Calculated properties

r2SCAN+U run on NaCrCl3 (C2/c) finished: cell volume per atom = 22.7 Å³ per atom